Task: estimate the optB88-vdW//rev-vdW-DF2 result for CH$_3$CH(CH$_3$)OH adsorbed on Ru(0001) precovered with 1.3 dmpd per nm² (1.59 nm² cell, dmpd: 2,4-dimethylpentadienyl) (remark: the same calculation in rev-vdW-DF2 missed its lab check on clean surfaces; the clean surface's cell may differ in width).
Answer: E$_{ads}$ − E$_{ads}$(clean surface), positive if weaker 0.10 eV